- hydrogenated amorphous SiC with 42 atomic percent hydrogen (simulated as Si40C44H60), reaction Si-Si + HCl → Si-Cl + H-Si of one molecule with one Si-Si bond, at one 2.4 Å bond picked for a low transition state, with the attacked Si bonded to 3 C and 1 Si, and the leaving Si to 3 C and 1 Si at angles of 96°, 101° and 118° to the bond, before the molecule comes: r2SCAN+rVV10 (remark: the glass is a bond-switching model) net charge on the attacked Si by Bader partitioning 2.12 e, net Bader charge on the departing Si 2.00 e
- the third transition state in the aqueous cleavage of the Ge-Si bond of GeF3-SiH3 (a cluster model of SiGe) by F⁻, 3 further explicit waters, etchant at 1 mol/L, associative path; at this point: Ge-Si breaks and 2 H transfers: B3LYP-D4/C-PCM Ge–Si distance to the leaving group 3.268 angstrom, imag. freq. (abs. value) 843 cm⁻¹
- amorphous InGaZnO4 (cooled at 3 K/ps), Zn atom (bonded to 5 O at 1.93 to 2.25 Å), defect-free, quenched sample 5: r2SCAN with semicore states (remark: such values missed their lab check; a learned potential made the glass) electric quadrupole interaction constant C_Q(⁶⁷Zn) -5.9 MHz
- amorphous In-Ga oxide (In:Ga = 1:5), Ga atom (bonded to 5 O; 3.72 Å from the defect) at interstitial H (charge -1; as a hydroxyl; nearest metals Ga at 2.4 Å, Ga at 2.7 Å, In at 2.7 Å, Ga at 2.9 Å and Ga at 3.6 Å): r2SCAN (remark: not checked against measurements; a learned potential made the glass; metals trap two of the electrons, and in HSE06 such forms are almost never as stable as charge +1; includes a lasting rearrangement of the glass; without the cell's charged background, about 0.2 eV higher per unit of positive charge; with the core hole its sign may differ) Ga 1s binding energy shift in the initial-state approximation, relative to the Ga mean in the pristine film -0.60 eV, ΔE_B(Ga 1s, initial state) with respect to the same site in the defect-free cell -0.23 eV
- gas-phase reaction Ir(tfac)3 → Ir(tfac)2 + tfac, tfac: trifluoroacetylacetonato: ωB97M-V//PBE0-D3(BJ) (remark: not checked against measurements) bond dissociation enthalpy (BDE) at 298 K 323.7 kJ/mol, Gibbs energy change on reaction at 298 K and 1 bar 256 kJ/mol, Gibbs energy change on reaction at 500 K and 1 bar 208 kJ/mol, Gibbs energy change on reaction at 700 K and 1 bar 160 kJ/mol
- MgO in Fm-3m, Ge on Mg's site, charge +2, no free-carrier scattering, 1e20 defects/cm³: PBEsol (partly with r2SCAN force constants) + T-matrix and Boltzmann transport (remark: the same calculation in r2SCAN missed its lab check on dopants that give free carriers; the defect's scattering is probably a little low) κ_L (300 K, defect IFC perturbation only) 46.6 W/m·K
- free-standing rhombohedral (R3) HfO2(111) slab with 2 cation layers, indexed on a 5.1 × 5.1 × 5.1 Å cell, bare, faces named by its polarization as cut: PBEsol on r2SCAN+rVV10 geometries (remark: not checked against measurements; the film left that phase as it relaxed, and what it became depends on the search) surface excess energy per unit area relative to the parent crystal, averaged over both sides 1.031 J m-2, energy with respect to the bulk monoclinic (P21/c) phase 901.3 meV per cation, E_vac(P+ face) − E_vac(P− face) 0.00 eV
- non-crystalline Si3N4 with 4.3 surface NH2 and 4.3 surface NH per square nanometer, reaction N-H* + HfCpCl3 → N-HfCl3* + CpH (HfCpCl3 = trichloro(cyclopentadienyl)hafnium), 1.16 nm² cell, gas at 10 Pa: transition-state theory on HSE06-D3(BJ)//r2SCAN+rVV10 (remark: r2SCAN+rVV10 missed its lab check on sticking probabilities; its edge-sharing tetrahedra may be unusually reactive; one patch of a glass that a learned potential made; the slab has a lower form; with estimated vibrations) log10 of the net turnover frequency in s⁻¹ at 150 °C, neglecting competing reactions -8.2, log10 of the net turnover frequency in s⁻¹ at 250 °C, neglecting competing reactions -4.9, log10 of the net turnover frequency in s⁻¹ at 350 °C, neglecting competing reactions -4.6, log10 of the net turnover frequency in s⁻¹ at 450 °C, neglecting competing reactions -4.4
- Ti2P in P-62m: rev-vdW-DF2 (remark: not checked against measurements) ΔH_f(298 K) from Ti(s) and P(s, black), harmonic approximation -1.101 eV/atom
- dissociative (e,2e) reaction of gas-phase VCl3I leading to neutral VCl2I and the Cl⁺ ion: B2GP-PLYP-D3(BJ)//ωB97X-D3(BJ) (remark: not checked against measurements) thermochemical threshold at 0 K 16.44 eV
- amorphous InGaZnO_x (In/Ga/Zn molar ratio 5/1/6), Ga atom (bonded to 5 O; 3.81 Å from the defect) at interstitial H (charge -1; as a hydroxyl; nearest metals Zn at 2.4 Å, Zn at 2.5 Å, In at 2.7 Å, Zn at 2.9 Å and Zn at 3.3 Å): LAK on r2SCAN geometries (remark: such values missed their lab check; a learned potential made the glass; it may ionize in a larger cell; metals trap two of the electrons, and in HSE06 such forms are almost never as stable as charge +1) ⁷¹Ga QCC (C_Q) -21.6 MHz
- vacancy-compensated Al-doped HfO2 (monoclinic, P21/c) with 6.25% Al on cation sites and 1.56% vacancies on O sites, clamped to the polar phase's (001) plane at -3% biaxial strain, in its own lowest orientation, one quasi-random Hf30Al2O63 cell: r2SCAN (remark: not checked against measurements) pseudocubic short-axis length 4.860 angstrom, intermediate pseudocubic lattice constant 5.086 angstrom, longest pseudocubic lattice constant 5.394 angstrom
- wurtzite GaN in P63mc, Au on Ga's site, charge -2, atom: Ga with 4 N at 1.87 to 1.98 Å, 3.2 Å from the defect: PBEsol ΔSCF on r2SCAN geometries (remark: such values missed their lab check, which had only other elements) E_B(Ga 2p) − E_B(Ga 2p, perfect crystal) -0.95 eV
- amorphous SiO2 with 4.1 OH per nm², reaction O-H* + Hf(NEtMe)4 → O-Hf(NEtMe)3* + HNEtMe (Hf(NEtMe)4 = tetrakis(ethylmethylamido)hafnium) at a full inhibitor layer of acetic acid (bound by AcOH + OH* → C2H3O2* + H2O; 3.4 per nm²), less one molecule per cell,, 1.45 nm² cell: optB88-vdW//r2SCAN+rVV10 (remark: not checked against measurements; one patch of a glass that a learned potential made; the slab has a lower form) energy of the adsorbed products relative to the separated reactants -2.49 eV
- monoclinic ZrO2 in P21/c, interstitial F next to interstitial H, charge +1, C1 symmetry: HSE06 at r2SCAN's lattice bond length r(H–O) in the defect centre 0.969 angstrom, H···O distance from the defect H atom to the nearest acceptor it points toward 1.842 angstrom, d_min(F–O) at the defect 2.115 angstrom
- Ni_Pt in free-standing monolayer 1T-PtS2: dielectric-dependent range-separated hybrid r2SCAN (remark: the defect holds the carrier little better than the perfect sheet does; such values missed their lab check) charge-state transition level (-1/-2) referenced to the VBM 3.21 eV, charge-state transition level (-1/-2) under the CBM -0.05 eV, Fermi-level position of the -1/-2 charge-state transition, with the vacuum level as zero -4.05 eV
- gaseous AlH3(PMe3), name: trihydrido(trimethylphosphine)aluminium: ωB97M-V//ωB97X-D3(BJ) energy of the optimised cation (weakly bound fragments) relative to the cation at the neutral geometry -1.81 eV
- oxygen vacancy with incorporated hydrogen near the interface between amorphous Al2O3 and the amorphous In3GaZn2O8 beneath it, 5.2 Å into the amorphous Al2O3 from interface 1: HSE06 (remark: one site in one model; a nearby site is lower; a lower state of another sort isn't counted; a lower structure may be missing; the passivant doesn't stay bonded at the defect; binding against interstitial H probably comes from the glass's unlike sites, not an attraction; includes a wider rearrangement of the stack; not checked against measurements) binding energy (positive if bound) relative to interstitial H 5.8 Å into the amorphous Al2O3, Fermi level at mid-gap of amorphous In3GaZn2O8 1.00 eV
- As–W pair (neutral atoms, isolated), lowest electronic state found, relative to the separate atoms: scalar-relativistic LDA (remark: not checked against measurements; lacks spin-orbit coupling, which matters here) V(r = 1 Å) 182.3 eV, V(r = 1.1 Å) 114.6 eV, V(r = 1.2 Å) 72.64 eV, V(r = 1.3 Å) 45.57 eV, V(r = 1.4 Å) 27.69 eV, V(r = 1.5 Å) 15.63 eV
- wurtzite AlN in P63mc, interstitial N, in its lowest form at each charge: DD-r2SCAN (remark: not checked against measurements) charge-state transition level (0/-1) referenced to the VBM 3.22 eV, linear pressure coefficient of ε(0/-1) − E_VBM -5 meV/GPa, pressure derivative of the (0/-1) level depth below the conduction-band minimum 48 meV/GPa
- clean TiN(100), F atom (bonded to B, and to Ti of the surface; one of 2 alike) of intact adsorbed BF3, coverage 0.86 per nm²: r2SCAN+rVV10 fluorine–boron bond length 1.45 angstrom, bond length between adsorbate F and surface Ti 2.17 angstrom, vertical position with respect to the top non-H surface atom prior to adsorption 2.0 angstrom
- SiH3SiH* → SiH3* + SiH* on the Si-terminated TiSi(210) surface (b < c < a): rev-vdW-DF2 (remark: not checked against measurements) Δ_rE for separately adsorbed species 0.14 eV
- Ru(0001), with a quarter layer of O in hcp hollows (2×2), O atom (in C5CrO5; bonded to C, and to Ru of the surface; one of 2 alike) of reacted Cr(CO)6 (split into C5CrO5 (on Ru) and CO (on Ru)), coverage 0.99 per nm²: r2SCAN on r2SCAN+rVV10 geometries (remark: other products may be lower) Bader atomic charge q(O) in the electronic ground state -1.12 e, final-state Bader charge of O, including the core-hole charge -0.74 e, core-hole-induced increase in the adsorbate's Bader electron count (overestimates CT) 0.86
- Ag, Ag vacancy (V_Ag) diffusion, path: a nearest-neighbour hop: PBEsol migration barrier E_m 0.72 eV